{"compound": "ZrO2:Si (Pca2₁, Si on 6.25% of cation sites)", "system": "(001) film at -1% biaxial strain, one quasi-random Zr30Si2O64 cell, uniform polarization reversal with oxygen crossing the cation planes, through Pbcm", "method": "DFT-LDA", "remark": "not checked against measurements", "switching barrier [meV per formula unit]": 145.5, "energy of the reversed state relative to the start, with the dopants left in place [meV per formula unit]": -4.4, "spontaneous polarization (half the charge switched along c) [μC/cm²]": 79.6}
{"compound": "CH3CH2CH2/Ru(10-15) adsorption system", "method": "optB88-vdW//rev-vdW-DF2", "remark": "the same calculation in rev-vdW-DF2 missed its lab check", "formation energy (against CH4(g) and H2(g)) [eV]": 1.01}
{"compound": "CH3NCH2_ad → CH2NCH2_ad + H_ad on PtSi (011) (Si-terminated, axes b < a < c)", "method": "harmonic transition-state theory on RPBE//rev-vdW-DF2", "remark": "the barrier may be too low, as DFT didn't follow the whole path", "log10 of the forward rate constant in s⁻¹ (200 °C)": -1.7, "log10 of the forward rate constant in s⁻¹ (300 °C)": 0.7, "log10 of the forward rate constant in s⁻¹ (400 °C)": 2.4, "log10 of the backward rate constant in s⁻¹ (300 °C, per site at unit coverages)": 3.5, "log10 of the reaction probability per collision from the gas (300 °C)": -5.9}
{"compound": "OH-terminated m-HfO2(-111) (terminal OH: 2.3 nm⁻², bridging OH: 2.3 nm⁻²)", "system": "N atom (bonded to 2 H and N, and to Hf of the surface; donating an H bond to O) of intact adsorbed N2H4, coverage 0.76 per nm²", "method": "r²SCAN ΔSCF on r²SCAN+rVV10 geometries", "remark": "its lab check passed, but had no case like this", "core-level N 1s binding energy (from the vacuum level of the adsorbate-free surface, calibrated to one measured line) [eV]": 405.63}